Computed values

| Crystal | Symmetry | Case | Theory | Remark | Result |
|---|---|---|---|---|---|
| PbSi<sub>5</sub>C<sub>3</sub>Ge<sub>3</sub> | P3m1, No. 156 | fixed SnSi<sub>5</sub>C<sub>3</sub>Ge<sub>3</sub> cell | r²SCAN | doubtful | density of electronic states g(E) within roughly 0.4 eV on either side of the Fermi level 0.191 states/eV per atom |
| Mo<sub>6</sub>Al<sub>7</sub> | R-3m, No. 166 | - | HLE17 | - | density of electronic states g(E) within roughly 0.4 eV on either side of the Fermi level 0.603 states/eV per atom |
| Ni<sub>3</sub>PtAg<sub>5</sub> | Imm2, No. 44 | AFM, alternating (100) planes | vdW-DF-C09 | doubtful: a label or description may not fit the structure that was computed | density of electronic states g(E) within roughly 0.4 eV on either side of the Fermi level 1.072 states/eV per atom; max. atomic spin moment m<sub>s</sub> 0.371 μB |
| PdSe2 | Pa-3 | at 4 GPa | SCAN | - | density of electronic states g(E) within roughly 0.4 eV on either side of the Fermi level 0.526 states/eV per atom |
| Nb6Ti7 | R-3m | on the lattice of Nb6Mn7 | GGA-PBEsol | - | density of electronic states g(E) within roughly 0.4 eV on either side of the Fermi level 0.948 states/eV per atom |
| LuAu<sub>3</sub>As<sub>2</sub> | C2/m, No. 12 | - | SG4 | - | density of electronic states g(E) within roughly 0.4 eV on either side of the Fermi level 0.233 states/eV per atom |
| Nb<sub>6</sub>Zn<sub>7</sub> | R-3m, No. 166 | - | GGA-PBEsol | - | density of electronic states g(E) within roughly 0.4 eV on either side of the Fermi level 0.664 states/eV per atom |
| La<sub>2</sub>BiTe | Pmmm, No. 47 | - | HSEsol | - | density of electronic states g(E) within roughly 0.4 eV on either side of the Fermi level 0.411 states/eV per atom |
| Pt<sub>2</sub>NiAgCo<sub>8</sub> | P2/m, No. 10 | +2% [010] uniaxial strain | BEEF-vdW | - | density of electronic states g(E) within roughly 0.4 eV on either side of the Fermi level 1.075 states/eV per atom; spin polarization around the Fermi energy -70.11 %; max. atomic spin moment m<sub>s</sub> 1.745 μB |
| Y<sub>4</sub>In<sub>2</sub>O | P2<sub>1</sub>/m, No. 11 | -2% biaxial strain parallel to (001) | GGA-PBEsol | - | density of electronic states g(E) within roughly 0.4 eV on either side of the Fermi level 0.741 states/eV per atom; energy relative to the unstrained structure 6.039 meV per atom; ⟨σ<sub>∥</sub>⟩ (tension positive) -1.821 GPa |
| Ag<sub>13</sub>In<sub>3</sub> | Amm2, No. 38 | - | GGA-PBEsol | - | density of electronic states g(E) within roughly 0.4 eV on either side of the Fermi level 0.296 states/eV per atom |
| TaRh | Pmma, No. 51 | - | GGA-PBEsol | - | density of electronic states g(E) within roughly 0.4 eV on either side of the Fermi level 0.807 states/eV per atom; VRH shear modulus G 84.10 GPa; Hill Young's modulus E<sub>H</sub> 227.8 GPa; highest zone-center phonon frequency of the computed cell 211.7 cm^-1; VRH Poisson's ratio 0.354; isotropic aggregate V<sub>P</sub> 4.932 km/s |
| VGe<sub>2</sub> | Fddd, No. 70 | - | rMS-RPBEl | - | density of electronic states g(E) within roughly 0.4 eV on either side of the Fermi level 0.516 states/eV per atom |
| In<sub>4</sub>Al<sub>3</sub>N<sub>6</sub>Sb | R3m, No. 160 | - | r²SCAN | doubtful | density of electronic states g(E) within roughly 0.4 eV on either side of the Fermi level 0.085 states/eV per atom |
| Ti4GeSSe9 | Cm | on the lattice of Sn4GeSSe9 | rev-vdW-DF2 | - | density of electronic states g(E) within roughly 0.4 eV on either side of the Fermi level 0.378 states/eV per atom |
| SrMn<sub>7</sub>O<sub>12</sub> | Im-3, No. 204 | -1% biaxial strain parallel to (001) | GGA-PBEsol | - | density of electronic states g(E) within roughly 0.4 eV on either side of the Fermi level 0.350 states/eV per atom; max. atomic spin moment m<sub>s</sub> 3.738 μB; energy relative to the unstrained structure 2.274 meV per atom; ⟨σ<sub>∥</sub>⟩ (tension positive) -3.332 GPa |
| Pd2B | I4/mcm | - | GGA-PBEsol | - | density of electronic states g(E) within roughly 0.4 eV on either side of the Fermi level 0.386 states/eV per atom |
| VAu<sub>6</sub>Cu | P4/mmm, No. 123 | - | rMS-RPBEl | - | density of electronic states g(E) within roughly 0.4 eV on either side of the Fermi level 0.639 states/eV per atom; max. atomic spin moment m<sub>s</sub> 2.466 μB |
| CrGeAl<sub>2</sub> | I4/mmm, No. 139 | - | r²SCAN | - | density of electronic states g(E) within roughly 0.4 eV on either side of the Fermi level 0.388 states/eV per atom; max. atomic spin moment m<sub>s</sub> 2.604 μB |
| Bi8SeS5 | C2/m | - | r²SCAN+D3(BJ) | - | density of electronic states g(E) within roughly 0.4 eV on either side of the Fermi level 0.180 states/eV per atom |
| Co<sub>3</sub>Al<sub>2</sub>Si | P4/mmm, No. 123 | AFM, alternating (100) planes | GGA-PBEsol | - | density of electronic states g(E) within roughly 0.4 eV on either side of the Fermi level 0.600 states/eV per atom; max. atomic spin moment m<sub>s</sub> 0.000 μB; energy relative to the ferromagnetically initialized state 10.40 meV per Co atom |
| Sb<sub>3</sub>Al<sub>5</sub>PAs<sub>7</sub> | R3m, No. 160 | - | r²SCAN | - | density of electronic states g(E) within roughly 0.4 eV on either side of the Fermi level 0.233 states/eV per atom |
| Zr<sub>4</sub>Ti<sub>4</sub>CuAg<sub>3</sub> | Cm, No. 8 | +3% biaxial strain parallel to (010) | GGA-PBEsol | - | density of electronic states g(E) within roughly 0.4 eV on either side of the Fermi level 0.905 states/eV per atom; energy relative to the unstrained structure 13.40 meV per atom; ⟨σ<sub>∥</sub>⟩ (tension positive) 3.760 GPa |
| La4Bi3Te | Pmmm | - | HSE | - | density of electronic states g(E) within roughly 0.4 eV on either side of the Fermi level 0.277 states/eV per atom |
| LaSbS | P4/nmm, No. 129 | - | GGA-PBEsol | doubtful | density of electronic states g(E) within roughly 0.4 eV on either side of the Fermi level 0.126 states/eV per atom |
| Ti<sub>7</sub>In<sub>4</sub> | R-3m, No. 166 | - | BEEF-vdW | - | density of electronic states g(E) within roughly 0.4 eV on either side of the Fermi level 1.322 states/eV per atom; spin polarization around the Fermi energy -5.51 % |
| PtNi<sub>3</sub>Si<sub>4</sub> | Cmc2<sub>1</sub>, No. 36 | shear strain of +0.75% between the [100] and [010] directions | r²SCAN | - | density of electronic states g(E) within roughly 0.4 eV on either side of the Fermi level 0.275 states/eV per atom; energy relative to the unstrained structure 0.252 meV per atom; shearing stress (τ) 0.851 GPa |
| C12H8Br2AgN4 | P-1 | - | LDA | doubtful: a missing or small moment may come from starting with too little spin, or none | density of electronic states g(E) within roughly 0.4 eV on either side of the Fermi level 0.104 states/eV per atom |
| Cu<sub>2</sub>GaBSe<sub>4</sub> | Ama2, No. 40 | - | GGA-PBEsol | - | density of electronic states g(E) within roughly 0.4 eV on either side of the Fermi level 0.109 states/eV per atom |
| Ti<sub>2</sub>TaNbCo<sub>4</sub>Al<sub>4</sub> | Cm, No. 8 | -3% biaxial strain parallel to (001) | r²SCAN | - | density of electronic states g(E) within roughly 0.4 eV on either side of the Fermi level 0.539 states/eV per atom; energy relative to the unstrained structure 22.92 meV per atom; ⟨σ<sub>∥</sub>⟩ (tension positive) -8.798 GPa |
| HfScCu<sub>2</sub>Si<sub>2</sub> | P2<sub>1</sub>/m, No. 11 | -2.4% biaxial strain parallel to (100) | r²SCAN | - | density of electronic states g(E) within roughly 0.4 eV on either side of the Fermi level 0.413 states/eV per atom; ⟨σ<sub>∥</sub>⟩ (tension positive) -7.891 GPa |
| Y<sub>3</sub>As<sub>2</sub>Bi | P-3m1, No. 164 | - | GGA-PBEsol | - | density of electronic states g(E) within roughly 0.4 eV on either side of the Fermi level 0.217 states/eV per atom |